Computed values

Within r²SCAN, an In atom (neighbours O at 2.04, 2.04, 2.06 and 2.20 Å; nearest metal Ga at 3.20 Å; 2.06 Å from the defect) at an O vacancy (charge +1; the missing O was bonded to 3 In and 1 Ga; nearest metals Ga at 1.9 Å, In at 2.1 Å, In at 2.4 Å, In at 2.5 Å and In at 3.7 Å) in non-crystalline In-Ga oxide of metal composition In:Ga = 3:1 (remark: not checked against measurements; a learned potential made the glass; this method's Ga and In couplings were 30 to 70% too small in two measured radicals; the isotropic part lacks core polarization; this form is never the stable one in HSE06) is found to have an isotropic hyperfine interaction with the indium-115 nucleus of 418 MHz, a principal value of A(¹¹⁵In) with the smallest magnitude of 387 MHz, a second-strongest principal hyperfine coupling to the indium-115 nucleus of 392 MHz and a ¹¹⁵In hyperfine coupling tensor principal component (largest in magnitude) of 476 MHz. An In atom (neighbours O at 2.07, 2.10, 2.17, 2.19 and 2.44 Å; nearest metal Ga at 3.13 Å; 2.13 Å from the defect) at an O vacancy (charge +1; the missing O was bonded to 1 In and 2 Ga; nearest metals Ga at 1.8 Å, In at 2.1 Å, Ga at 2.6 Å, Ga at 3.4 Å and Ga at 3.7 Å) in amorphous InGaZnO_x (In/Ga/Zn molar ratio 2/3/1) was studied in LAK on r²SCAN geometries (remark: not checked against measurements; a learned potential made the glass; the isotropic part lacks core polarization; this form is never the stable one in HSE06), where its isotropic hyperfine interaction with the indium-115 nucleus equals 1455 MHz, its principal value of A(¹¹⁵In) with the smallest magnitude equals 1408 MHz, its second-strongest principal hyperfine coupling to the indium-115 nucleus equals 1414 MHz and its ¹¹⁵In hyperfine coupling tensor principal component (largest in magnitude) equals 1544 MHz. An In atom (neighbours O at 2.13, 2.15, 2.15, 2.21 and 2.37 Å; nearest metal Ga at 3.00 Å; 5.47 Å from the defect) at an O vacancy holding one H (charge 0; as H on metal; the missing O was bonded to 2 Ga and 1 Zn; nearest metals Ga at 1.7 Å, Ga at 1.8 Å, Zn at 3.1 Å, Zn at 3.4 Å and In at 3.8 Å) in amorphous InGaZnO4 of low density (5.24 g/cm³) was studied in HSE06 on r²SCAN geometries (remark: not checked against measurements; a learned potential made the glass; this method's Ga and In couplings were 30 to 70% too small in two measured radicals; the isotropic part lacks core polarization; this form is never the stable one in HSE06), where its isotropic hyperfine interaction with the indium-115 nucleus equals 26.2 MHz, its principal value of A(¹¹⁵In) with the smallest magnitude equals 25.9 MHz, its second-strongest principal hyperfine coupling to the indium-115 nucleus equals 26.0 MHz and its ¹¹⁵In hyperfine coupling tensor principal component (largest in magnitude) equals 26.6 MHz. Within HSE06 on r²SCAN geometries, an In atom (neighbours O at 2.01, 2.11, 2.15, 2.20 and 2.28 Å; nearest metal In at 3.30 Å; 4.87 Å from the defect) at an O vacancy (charge +1; the missing O was bonded to 2 In, 1 Ga and 1 Zn; nearest metals In at 2.1 Å, Zn at 2.3 Å, In at 2.6 Å, In at 3.2 Å and Ga at 3.2 Å) in amorphous InGaZnO_x (In/Ga/Zn molar ratio 5/1/3) (remark: not checked against measurements; a learned potential made the glass; it may ionize in a larger cell; this method's Ga and In couplings were 30 to 70% too small in two measured radicals; the isotropic part lacks core polarization; this form is never the stable one in HSE06) is found to have an isotropic hyperfine interaction with the indium-115 nucleus of 86.0 MHz, a principal value of A(¹¹⁵In) with the smallest magnitude of 84.0 MHz, a second-strongest principal hyperfine coupling to the indium-115 nucleus of 84.0 MHz and a ¹¹⁵In hyperfine coupling tensor principal component (largest in magnitude) of 91.0 MHz. The metal with the most spin at an O vacancy (charge +1) in amorphous In-Ga-Zn oxide (In:Ga:Zn = 4:1:1) was studied in HSE06 on r²SCAN geometries (remark: not checked against measurements; a learned potential made the glass; this method's Ga and In couplings were 30 to 70% too small in two measured radicals; the isotropic part lacks core polarization; such forms are almost never the stable ones; most sites may ionize in a larger cell), where its isotropic ¹¹⁵In hyperfine coupling (mean over 9 sites where that is In) equals 2803 MHz, its minimum isotropic ¹¹⁵In hyperfine coupling constant among 9 sites where that atom is In equals 1439 MHz, its Fermi-contact term of the ¹¹⁵In hyperfine interaction (highest value among 9 sites where that atom is In) equals 6449 MHz, its scatter (1σ) of the isotropic ¹¹⁵In hyperfine coupling (over 9 sites where that is In) equals 1563 MHz, its isotropic ¹¹⁵In hyperfine coupling (mean over the 4 sites where it's bonded to 4 O) equals 2820 MHz and its isotropic ¹¹⁵In hyperfine coupling (mean over the 4 sites where it's bonded to 5 O) equals 1874 MHz. An In atom (neighbours O at 2.11, 2.12, 2.13, 2.16 and 2.21 Å; nearest metal Zn at 3.06 Å; 3.95 Å from the defect) at an O vacancy (charge +1; the missing O was bonded to 1 In and 2 Zn; nearest metals Zn at 1.7 Å, Zn at 2.2 Å, In at 2.2 Å, Zn at 2.8 Å and In at 3.2 Å) in amorphous In-Ga-Zn oxide (In:Ga:Zn = 1:1:2) was studied in LAK on r²SCAN geometries (remark: not checked against measurements; a learned potential made the glass; it may ionize in a larger cell; the isotropic part lacks core polarization; this form is never the stable one in HSE06), where its isotropic hyperfine interaction with the indium-115 nucleus equals 90.0 MHz, its principal value of A(¹¹⁵In) with the smallest magnitude equals 90.0 MHz, its second-strongest principal hyperfine coupling to the indium-115 nucleus equals 90.0 MHz and its ¹¹⁵In hyperfine coupling tensor principal component (largest in magnitude) equals 92.0 MHz. Within r²SCAN, an In atom (neighbours O at 2.08, 2.09, 2.11, 2.28 and 2.34 Å; nearest metal Zn at 3.04 Å; 4.16 Å from the defect) at an O vacancy (charge +1; the missing O was bonded to 1 In and 3 Zn; nearest metals Zn at 1.5 Å, Zn at 2.1 Å, In at 2.5 Å, Zn at 3.5 Å and Ga at 3.6 Å) in amorphous InGaZnO_x (In/Ga/Zn molar ratio 2/1/2) (remark: not checked against measurements; a learned potential made the glass; it may ionize in a larger cell; this method's Ga and In couplings were 30 to 70% too small in two measured radicals; the isotropic part lacks core polarization; this form is never the stable one in HSE06) is found to have an isotropic hyperfine interaction with the indium-115 nucleus of 91.8 MHz, a principal value of A(¹¹⁵In) with the smallest magnitude of 90.8 MHz, a second-strongest principal hyperfine coupling to the indium-115 nucleus of 91.3 MHz and a ¹¹⁵In hyperfine coupling tensor principal component (largest in magnitude) of 93.3 MHz. An In atom (neighbours O at 2.07, 2.10 and 2.14 Å; nearest metal Zn at 2.90 Å; 1.77 Å from the defect) with the most spin in its sphere at an O vacancy (charge +1; the missing O was bonded to 2 In and 2 Zn; nearest metals In at 1.8 Å, Zn at 2.3 Å, Zn at 2.6 Å, In at 2.6 Å and Zn at 3.3 Å) in non-crystalline In-Zn oxide of metal composition In:Zn = 2:1 was studied in HSE06 on r²SCAN geometries (remark: not checked against measurements; a learned potential made the glass; it may ionize in a larger cell; this method's Ga and In couplings were 30 to 70% too small in two measured radicals; the isotropic part lacks core polarization; this form is never the stable one in HSE06), where its isotropic hyperfine interaction with the indium-115 nucleus equals 4516 MHz, its principal value of A(¹¹⁵In) with the smallest magnitude equals 4425 MHz, its second-strongest principal hyperfine coupling to the indium-115 nucleus equals 4427 MHz and its ¹¹⁵In hyperfine coupling tensor principal component (largest in magnitude) equals 4697 MHz. An In atom (neighbours O at 2.09, 2.09, 2.11, 2.23, 2.29 and 2.59 Å; nearest metal Zn at 2.89 Å; 4.53 Å from the defect) at interstitial H (charge 0; as H on metal; nearest metals Zn at 1.8 Å, Zn at 1.8 Å, Zn at 2.9 Å, Zn at 3.1 Å and In at 3.6 Å) in non-crystalline In-Zn oxide of metal composition In:Zn = 1:1 was studied in LAK on r²SCAN geometries (remark: a learned potential made the glass; the isotropic part lacks core polarization; this form is never the stable one in HSE06), where its isotropic hyperfine interaction with the indium-115 nucleus equals -24.6 MHz, its principal value of A(¹¹⁵In) with the smallest magnitude equals -23.0 MHz, its second-strongest principal hyperfine coupling to the indium-115 nucleus equals -25.2 MHz and its ¹¹⁵In hyperfine coupling tensor principal component (largest in magnitude) equals -25.6 MHz. An In atom (neighbours O at 2.06, 2.08, 2.11, 2.15 and 2.44 Å; nearest metal In at 3.26 Å; 5.48 Å from the defect) at an O vacancy holding one H (charge 0; as H on metal; the missing O was bonded to 2 In and 1 Ga; nearest metals Ga at 1.9 Å, In at 2.2 Å, In at 2.3 Å, In at 3.4 Å and In at 3.5 Å) in amorphous In-Ga oxide (In:Ga = 2:1) was studied in r²SCAN (remark: not checked against measurements; a learned potential made the glass; this method's Ga and In couplings were 30 to 70% too small in two measured radicals; the isotropic part lacks core polarization; this form is never the stable one in HSE06), where its isotropic hyperfine interaction with the indium-115 nucleus equals 74.9 MHz, its principal value of A(¹¹⁵In) with the smallest magnitude equals 73.4 MHz, its second-strongest principal hyperfine coupling to the indium-115 nucleus equals 74.0 MHz and its ¹¹⁵In hyperfine coupling tensor principal component (largest in magnitude) equals 77.4 MHz. Within LAK on r²SCAN geometries, an In atom (neighbours O at 2.07, 2.10, 2.10, 2.16 and 2.26 Å; nearest metal In at 3.17 Å; 5.02 Å from the defect) at an O vacancy (charge +1; the missing O was bonded to 1 In and 2 Ga; nearest metals In at 1.5 Å, Ga at 1.8 Å, Ga at 3.5 Å, Ga at 3.5 Å and In at 3.5 Å) in amorphous In-Ga oxide (In:Ga = 1:1) (remark: not checked against measurements; a learned potential made the glass; the isotropic part lacks core polarization; this form is never the stable one in HSE06) is found to have an isotropic hyperfine interaction with the indium-115 nucleus of 44.6 MHz, a principal value of A(¹¹⁵In) with the smallest magnitude of 41.1 MHz, a second-strongest principal hyperfine coupling to the indium-115 nucleus of 41.8 MHz and a ¹¹⁵In hyperfine coupling tensor principal component (largest in magnitude) of 50.8 MHz. Within r²SCAN, an In atom (neighbours O at 2.08, 2.13, 2.13, 2.15, 2.16 and 2.56 Å; nearest metal Zn at 2.99 Å; 4.53 Å from the defect) at an O vacancy holding one H (charge 0; as H on metal; the missing O was bonded to 1 In and 3 Zn; nearest metals Zn at 1.9 Å, Zn at 2.2 Å, In at 2.2 Å, Zn at 2.4 Å and Zn at 3.2 Å) in amorphous InGaZnO_x (In/Ga/Zn molar ratio 2/1/3) (remark: not checked against measurements; a learned potential made the glass; it may ionize in a larger cell; this method's Ga and In couplings were 30 to 70% too small in two measured radicals; the isotropic part lacks core polarization; this form is never the stable one in HSE06) is found to have an isotropic hyperfine interaction with the indium-115 nucleus of 105 MHz, a principal value of A(¹¹⁵In) with the smallest magnitude of 102 MHz, a second-strongest principal hyperfine coupling to the indium-115 nucleus of 102 MHz and a ¹¹⁵In hyperfine coupling tensor principal component (largest in magnitude) of 112 MHz.